Crystal, System, Theory, Remark, Result
O-site N with added H close to the a-Al₂O₃/a-InGaZn₄O₇ interface, 0.3 angstroms inside the Al₂O₃ (amorphous) from interface 1, HISS, one site in one model; a metastable level in HSE06; the same calculation in HSE06 missed its lab check, Fermi level above the amorphous InGaZn₄O₇ VBM at which charge states +2 and +1 have equal formation energy 1.30 eV; Fermi level above the amorphous InGaZn₄O₇ VBM at which charge states +1 and 0 have equal formation energy 1.34 eV; Fermi level above the amorphous InGaZn₄O₇ VBM at which charge states -1 and -2 have equal formation energy 2.66 eV
Zn vacancy near the buried interface between amorphous HfO₂ (top) and amorphous InGaZn₄O₇ (bottom), 2.2 angstroms inside the InGaZn₄O₇ (amorphous) from interface 1, hybrid DFT (HSE06), one site in one model; a metastable level; the glass itself may hold the carrier; the defect moves or rebonds away from this site; includes a wider rearrangement of the stack; this method missed its lab check, Fermi level above the amorphous InGaZn₄O₇ VBM at which charge states +1 and 0 have equal formation energy 1.86 eV